First-principles data

With r2SCAN, we obtain for Si: silicon with 1 B and 1 C added, in charge state +1, structure 4c7b35 an energy referenced to the starting point of -0.47 eV.
Calculations on HfO2: monoclinic HfO2 with 1 N, 1 Si and 1 H added, and 1 O removed, in charge state +2, structure f1382e with r2SCAN yield an energy referenced to the starting point of -0.67 eV.